First-principles data

At the PBEsol on HSE06 geometries level, W_Hf in monoclinic HfO2 (charge +1, spin 1/2, about C1 symmetry, nucleus: Hf with 7 O at 2.04 to 2.28 Å, 3.41 Å from the atom with the most spin) (remark: hardly checked against measurements for such a metal; the isotropic part lacks core polarization) shows an isotropic ¹⁷⁷Hf hyperfine coupling a of 7.20 MHz and an axial ¹⁷⁷Hf hyperfine coupling b (A∥ = a + 2b) of 0.78 MHz.